r2SCAN+rVV10 shifted to the HSE06 gap run on monoclinic PtSnO₄ (space group C2/m) finished: direct absorption onset at α = 1 μm⁻¹ = 4.08 eV, calculated absorption onset relative to the band gap = 0.29 eV, direct absorption onset at α = 10 μm⁻¹ = 4.21 eV, α_dir(589 nm) = 0.00 per μm, ideal solar cell efficiency η (thickness L = 0.5 μm, direct absorption) = 0.0 %
DFT (r2SCAN) run on rhombohedral ScNbNi₂Sn₂ (space group R3m) finished: Sc 3d orbital occupancy per atom = 1.9, VBM-referenced center of mass of the occupied Sc 3d partial DOS = -1.78 eV, Nb 4d orbital occupancy per atom = 4.3, VBM-referenced center of mass of the occupied Nb 4d partial DOS = -2.21 eV, Ni 3d orbital occupancy per atom = 8.8, VBM-referenced center of mass of the occupied Ni 3d partial DOS = -2.17 eV
r2SCAN shifted to the HSE06 gap run on CsIn3 (space group I-4m2) finished: n_o(589 nm) = 3.46, refractive index n_c at 589 nm = 4.36
DFT (r2SCAN) run on monoclinic La₈RhZn₂ (space group C2/m) finished: ρλ figure of merit along the worst transport axis = 36.5 ×10⁻¹⁶ Ω m²